{"formula": "BiZnPd₅", "sg": "P4/mmm", "case": "P_{Bi} center, 1 out of 4", "xc": "r2SCAN", "lattice constant a [Å]": 4.007, "lattice constant c [Å]": 7.222, "mean distance from the doped site to its 8 nearest neighbours [Å]": 2.515, "change in volume per atom [%]": -2.854}
{"formula": "ScGe2", "sg": "Cmcm", "case": "(001) surface, 5.7 Å film", "xc": "r2SCAN", "density of states within about 0.2 eV of the Fermi level [states/eV per atom]": 0.519}
{"formula": "ZnCu₂I₄", "sg": "P-42m", "case": "Cuᵢ (q = 0) center, supercell of 28 atoms", "xc": "PBEsol+D3(BJ)", "net spin moment of the cell [μB]": 0.926, "largest spin moment on one atom [μB]": 0.175}
{"formula": "In₂AuNi₂", "sg": "P4/mbm", "case": "Pb_{In} center, 1 out of 12", "xc": "PBEsol", "substitution energy [eV]": 0.63}
{"formula": "RhRb₃F₆", "sg": "P-3m1", "xc": "rev-vdW-DF2", "remark": "doubtful: it includes the strain energy of another functional's geometry", "formation energy [eV per atom]": -2.38}
{"formula": "NiPt₂Co₃Fe₆", "sg": "P4mm", "case": "Cu_{Co} center (14-fold site), 16.7% Cu doping", "xc": "r2SCAN", "density of states within about 0.4 eV of the Fermi level [states/eV per atom]": 0.645, "spin polarisation near the Fermi level [%]": -60.42, "net spin moment of the cell [μB]": 49.02, "largest spin moment on one atom [μB]": 3.335}
{"formula": "PtMg₂Sr", "sg": "R3m", "case": "In_{Mg} center (site 2 of 2), 12.5% In doping", "xc": "r2SCAN", "lattice constant a [Å]": 4.653, "lattice constant c [Å]": 16.88, "mean distance from the doped site to its 6 nearest neighbours [Å]": 2.862, "change in volume per atom [%]": 0.136}
{"formula": "Pd4AuSn", "sg": "C2/m", "case": "(100) surface, 12.5 Å film", "xc": "PET-OMAD-S (machine-learned potential)", "surface energy [J/m²]": 1.59}
{"formula": "Mo₂Cu₃O₉", "sg": "P-1", "case": "Zn_{Cu} center (site 1 of 3), 1 out of 6", "xc": "HSE06", "remark": "doubtful", "calculated widest gap near the Fermi level [eV]": 3.288, "calculated gap between filled and empty levels [eV]": 3.288, "net spin moment of the cell [μB]": 3, "largest spin moment on one atom [μB]": 0.733}
{"formula": "Mn2CoAl", "sg": "F-43m", "case": "Hg substituting for Al, 1 in 8", "xc": "HSE06", "remark": "doubtful: the run may have ended in a false, metastable or unconverged electronic or spin state", "net spin moment of the cell [μB]": 65, "largest spin moment on one atom [μB]": 3.778}
{"formula": "AlGa₂Ir₃", "sg": "P4/mmm", "xc": "MS1", "density of states within about 0.2 eV of the Fermi level [states/eV per atom]": 0.379}
{"formula": "Cu₂Zn₂MnZr", "sg": "Imm2", "xc": "PBEsol", "bulk modulus [GPa]": 135}
{"formula": "InKP", "sg": "C2/m", "case": "Sr_{K} center, 1 out of 12", "xc": "r2SCAN", "lattice constant a [Å]": 10.90, "lattice constant b [Å]": 4.318, "lattice constant c [Å]": 7.588, "mean distance from the doped site to its 4 nearest neighbours [Å]": 3.166, "change in volume per atom [%]": 0.155}
{"formula": "La3RhSe2", "sg": "I4/mmm", "case": "(100) surface, 8.5 Å film", "xc": "HSE06", "remark": "doubtful: it includes the strain energy of another functional's geometry", "surface energy [J/m²]": 0.88}
{"formula": "TaHf₃S₇Se", "sg": "P3m1", "case": "Cl_{S} center (site 4 of 7), 1 out of 28", "xc": "LDA", "remark": "doubtful: it includes the strain energy of another functional's geometry", "substitution energy [eV]": -0.62}
{"formula": "Zr5RuSb3", "sg": "P63/mcm", "case": "neutral Ru-on-Zr antisite (7-fold site), 36-atom cell", "xc": "r2SCAN+SOC", "density of states within about 0.4 eV of the Fermi level [states/eV per atom]": 0.614}
{"formula": "K2MgC2O6", "sg": "R-3m", "case": "Ga substituting for Mg, 1 in 4", "xc": "HISS", "calculated widest gap near the Fermi level [eV]": 3.145, "calculated gap between filled and empty levels [eV]": 1.832, "net spin moment of the cell [μB]": 1, "largest spin moment on one atom [μB]": 0.406}
{"formula": "AlZn₄Pd₃La₂", "sg": "P-4m2", "xc": "PBEsol", "density of states within about 0.4 eV of the Fermi level [states/eV per atom]": 0.550}
{"formula": "SnSb2Te4", "sg": "R-3m", "case": "Ag substituting for Sb, 1 in 8", "xc": "HSE06", "remark": "doubtful: it includes the strain energy of another functional's geometry", "substitution energy [eV]": 0.48}
{"formula": "Mo₄V₃", "sg": "I4/mmm", "case": "(100)-oriented surface, t_film = 7.6 Å", "xc": "r2SCAN", "work function [eV]": 3.89}
{"formula": "SrSc2FeO6", "sg": "R-3", "case": "Ru substituting for Fe, 1 in 4", "xc": "HSE06", "remark": "doubtful: the cells may differ in a second way, such as a distortion that only some of them made, so their differences needn't come from the stated change", "substitution energy [eV]": -1.95}
{"formula": "IrK₂Br₆", "sg": "C2/m", "case": "Br_{Ir} (q = 0) center, supercell of 36 atoms", "xc": "HSE06", "remark": "doubtful", "net spin moment of the cell [μB]": 2}
{"formula": "HgBeS₂", "sg": "I-42d", "xc": "r2SCAN+D3(BJ)", "remark": "doubtful: it includes the strain energy of another functional's geometry", "formation energy [eV per atom]": -0.73}
{"formula": "AuCaSr₂", "sg": "Cmcm", "case": "Na_{Ca} center, 1 out of 6", "xc": "r2SCAN", "density of states within about 0.4 eV of the Fermi level [states/eV per atom]": 0.858}
{"formula": "ordered Ba₀.₅Sr₀.₅Cl₂", "sg": "R-3m", "case": "O_{Cl} center (10-fold site), 1 out of 16", "xc": "LC-ωPBE", "remark": "doubtful", "calculated widest gap near the Fermi level [eV]": 9.702}
{"formula": "Rb2Pd3S4", "sg": "Fddd", "case": "(010) surface, 8.0 Å film", "xc": "HSE06", "calculated band gap [eV]": 0.00}
{"formula": "CrV₈", "sg": "I4/mmm", "case": "(101)-oriented surface, t_film = 8.4 Å", "xc": "r2SCAN", "density of states within about 0.2 eV of the Fermi level [states/eV per atom]": 1.386}
{"formula": "ordered MoSSe₀.₅Te₀.₅", "sg": "C2/m", "case": "2D sheet, 3 monolayers", "xc": "rVV10", "cleavage energy [J/m²]": 0.47}
{"formula": "Ir₃Ru₂NiBa₃Sb₄As₂", "sg": "C2", "xc": "PET-OMat-S (machine-learned potential)", "shear modulus (Hill average) [GPa]": 24.36, "Young's modulus (Hill average) [GPa]": 64.70, "highest zone-centre vibration of the computed cell [cm⁻¹]": 242.9, "energy of mixing from Ba3NiRu2Ir3As6 and Ba3NiRu2Ir3Sb6 in the F222 structure [meV/atom]": 6.652, "Poisson's ratio (Hill average)": 0.328, "longitudinal speed of sound in a polycrystal [km/s]": 3.314}
{"formula": "AlCu₅AgRh", "sg": "Pmm2", "xc": "PBEsol", "volume [Å³ per atom]": 12.7}
{"formula": "Si₂Te", "sg": "Cmcm", "case": "2D sheet, number of layers: 1", "xc": "rVV10", "work function [eV]": 4.10}
{"formula": "SnIn₇Cd", "sg": "Fmm2", "xc": "SevenNet-0 (machine-learned potential)", "formation energy [eV per atom]": 0.01}